Simulation summary

crystal, symmetry, case, functional, average volume per atom [Å3/atom]
TaNbN₂, #44, +1.6% biaxial strain in the (001) plane, PBEsol, 10.9